Simulation summary

C6BrCl2N3O6 (C2) (at 1.5 GPa) was studied in CAM-B3LYP, where its calculated direct band gap equals 6.951 eV.
Within hybrid DFT (HSE06), AuNa₂AsS₄ (Pmn2₁, no. 31) (in the AgNa₂AsS₄ lattice) is found to have a calculated direct band gap of 2.004 eV.
Pb2CaB6O12 (R-3) (-2.25% biaxial strain in the (0001) plane) was studied in hybrid DFT (HSE06), where its calculated direct band gap equals 5.621 eV.
Bi2TaVO8 (P2/c) was studied in SCAN+rVV10, where its calculated direct band gap equals 2.928 eV.
Si₃Ge₅O₁₆ (P1, no. 1) was studied in hybrid DFT (HSE06), where its calculated direct band gap equals 6.083 eV and its direction-averaged hole mass m_h (harmonic mean) equals 3.499 m₀.
Ba2NbIrO6 (Fm-3m) was studied in DD-r2SCANH, where its calculated direct band gap equals 2.848 eV.
Within hybrid DFT (HSE06), PdS2O5 (C2/c) (+2.4% biaxial strain in the (010) plane) is found to have a calculated direct band gap of 2.512 eV.
CO₂-III (-2.4% uniaxial strain parallel to [100]) was studied in PBEsol+D3, where its calculated direct band gap equals 7.102 eV.
hafnium platinum sulfide (HfPt₂S₆) (P-31m, no. 162) was studied in DFT (LDA), where its calculated direct band gap equals 1.050 eV.
Within DFT (r2SCAN), Cd₂HgS₂Te (Cm, no. 8) (at 1 gigapascals) is found to have a calculated direct band gap of 0.484 eV.
Within GLLB-SC, AgHF₂ (P6₃/mmc, no. 194) (+1.6% (0001) biaxial strain) is found to have a calculated direct band gap of 4.764 eV.
Within RS-DDH, cesium vanadium chloride (CsVCl₆) (F-43m, no. 216) is found to have a calculated direct band gap of 3.606 eV.
C₆H₂B₂Cl₂Se₄ (P-1, no. 2) was studied in PBEsol+D3(BJ), where its calculated direct band gap equals 2.909 eV.
Within DFT (r2SCAN), calcium nitride (CaN₆) (Fddd, no. 70) (-2.4% (100) biaxial strain) is found to have a calculated direct band gap of 3.752 eV.
Within PBE0@PBE, magnesium mercury cadmium telluride (MgHgCdTe₃) (P3m1, no. 156) is found to have a calculated direct band gap of 1.648 eV.
sodium tantalum fluoride (Na₃TaF₈) (C2/c, no. 15) (at 4 gigapascals) was studied in evGW0@PBEsol, where its calculated direct band gap equals 10.17 eV.
Mg₅SSeTe₃ (R3m, no. 160) (-1.2% uniaxial strain parallel to [1-100]) was studied in LAK, where its calculated direct band gap equals 2.443 eV.
niobium oxide (Nb₃O₅) (P1, no. 1) was studied in DFT (PBEsol) (remark: doubtful: the gap is so narrow that the bands may be crossed or inverted), where its calculated direct band gap equals 0.149 eV.
Within mBJ, cadmium mercury zinc telluride (Cd₃Hg₂ZnTe₆) (Cm, no. 8) (+3% (001) biaxial strain) is found to have a calculated direct band gap of 0.853 eV.
Within hybrid DFT (HSE06), GeC (P3m1) (at 4 GPa) is found to have a calculated direct band gap of 4.360 eV.
Within TASK, lanthanum yttrium oxide (LaYO₃) (R-3, no. 148) (-0.75% (11-20) biaxial strain) is found to have a calculated direct band gap of 5.888 eV.
Zn₃Mg₂S₄Se (I-4m2, no. 119) was studied in DFT (PBEsol), where its calculated direct band gap equals 2.300 eV.
brownmillerite Sr2In2O5 (Ima2) (-1.5% uniaxial strain along [010]) was studied in hybrid DFT (HSE06), where its calculated direct band gap equals 2.344 eV, its energy difference ΔE with respect to the unstrained lattice equals 1.524 meV per atom and its uniaxial stress σ (positive in tension) equals -1.938 GPa.
Within SCAN, triclinic tetrathiafulvalene (C₆H₄S₄) (at 3 gigapascals) is found to have a calculated direct band gap of 1.700 eV.